Calculated properties

formula	method	remark	result
gas-phase reaction SiF2(CH3)2 → SiF(CH2)(CH3) + HF	rev-vdW-DF2//PBE0-D3(BJ)	the same calculation in ωB97M-V missed its lab check on main-group barriers; the saddle lies below the separated products	activation enthalpy at 298 K (one step) 339.1 kJ mol⁻¹
gas-phase reaction Mo(NMe2)5 → MoH(NMe2)4 + MeN=CH2	ωB97M(2)//PBE0-D3(BJ)	not checked against measurements; the saddle lies below the separated products	enthalpy of activation at 298 K (one step) 126.6 kJ mol⁻¹